First-principles data

DD-PBE0 on HSE06 geometries gives a substitutional Nb impurity in diamond cubic Si (charge 0, spin 1/2, about D2d symmetry, nucleus: Si with 3 Si at 2.34 to 2.35 Å and 1 Nb at 2.51 Å, 2.51 Å from the atom with the most spin, mean of 4 alike) (remark: the isotropic part lacks core polarization) a Fermi-contact hyperfine coupling a for silicon-29 of 26.8 MHz and a ²⁹Si anisotropic HFCC A_aniso (A∥ = A_iso + 2A_aniso) of 1.03 MHz. r2SCAN on HSE06 geometries gives a substitutional B impurity at the C site in 4H-SiC (4H polytype, charge 0, spin 1/2, on the quasi-cubic site of C, about C1 symmetry, nucleus: Si with 3 C at 1.87 to 1.90 Å and 1 B at 1.99 Å, 1.99 Å from the atom with the most spin) (remark: the isotropic part lacks core polarization) a Fermi-contact hyperfine coupling a for silicon-29 of -24.5 MHz and a ²⁹Si anisotropic HFCC A_aniso (A∥ = A_iso + 2A_aniso) of -16.9 MHz. PBEsol on HSE06 geometries gives a missing O atom neighboring a substitutional Ge impurity at the Si site in α-quartz SiO2 in P3221 (charge +1, spin 1/2, about C1 symmetry, nucleus: Si with 4 O at 1.61 to 1.62 Å, 3.2 Å from the atom with the most spin) (remark: this charge is never the stable one; the isotropic part lacks core polarization) a Fermi-contact hyperfine coupling a for silicon-29 of -27.4 MHz and a ²⁹Si anisotropic HFCC A_aniso (A∥ = A_iso + 2A_aniso) of -2.29 MHz. DD-PBE0 on HSE06 geometries gives interstitial Fe in beta-Si3N4 in P63/m (charge +2, spin 2, about Ci symmetry, nucleus: Si with 4 N at 1.70 to 1.77 Å, 2.84 Å from the atom with the most spin, mean of 2 alike) (remark: the isotropic part lacks core polarization) a Fermi-contact hyperfine coupling a for silicon-29 of -0.12 MHz and a ²⁹Si anisotropic HFCC A_aniso (A∥ = A_iso + 2A_aniso) of -0.64 MHz.